Calculated properties

Q: What does r²SCAN molecular dynamics give for one impact of a neutral 50 eV Ar atom on bare W(110) surface (incident at 30° from the normal, on a line that passes 1.73 Å from W at the top and 0.96 Å from W at the top, slab at 0 K, depths below the host's highest atom, negative above it) (remark: one trajectory, not a mean)?
A: The nearest-neighbor distance d_NN of the projectile at 26.8 fs is 1.52 Å, the nearest-neighbor distance d_NN of the projectile at 29.2 fs is 1.44 Å, the nearest-neighbor distance d_NN of the projectile at 43 fs is 1.99 Å, the nearest-neighbor distance d_NN of the projectile at 57.1 fs is 2.28 Å, the nearest-neighbor distance d_NN of the projectile at 77 fs is 3.64 Å and the nearest-neighbor distance d_NN of the projectile at 90.1 fs is 4.78 Å.

Task: estimate the r²SCAN molecular dynamics result for one impact of a neutral 25 eV Ar atom on β-Si3N4(0001) with 6.0 NH2 and 6.0 NH per nm², after 6.0 exchanges per nm² of NH2 for F (incident along the normal, on a line that passes 0.14 Å from H 0.7 Å above the top and 0.53 Å from N 0.2 Å below the top, slab at 0 K, depths below the host's highest atom, negative above it) (remark: one trajectory, not a mean).
Answer: nearest-neighbor distance d_NN of the projectile at 1.2 fs 2.95 Å, nearest-neighbor distance d_NN of the projectile at 7.1 fs 2.30 Å, nearest-neighbor distance d_NN of the projectile at 13 fs 1.69 Å, nearest-neighbor distance d_NN of the projectile at 20 fs 1.42 Å, nearest-neighbor distance d_NN of the projectile at 27.8 fs 1.56 Å and nearest-neighbor distance d_NN of the projectile at 28.5 fs 1.50 Å

Q: What does r²SCAN molecular dynamics give for one impact of a neutral 5 eV F atom on Br-terminated Si(100)-(2×1) (one Br per dimer atom) (incident along the normal, aimed at a point 0.1 Å from the highest Si atom, on a line that passes 0.77 Å from Br 2.1 Å above the top and 0.10 Å from Si at the top, slab at 0 K, depths below the host's highest atom, negative above it) (remark: one trajectory, not a mean)?
A: The nearest-neighbor distance d_NN of the projectile at 51.2 fs is 2.32 Å, the nearest-neighbor distance d_NN of the projectile at 62 fs is 1.91 Å, the nearest-neighbor distance d_NN of the projectile at 73.6 fs is 1.81 Å, the nearest-neighbor distance d_NN of the projectile at 85.1 fs is 2.16 Å, the nearest-neighbor distance d_NN of the projectile at 107.8 fs is 3.17 Å and the nearest-neighbor distance d_NN of the projectile at 119.3 fs is 3.73 Å.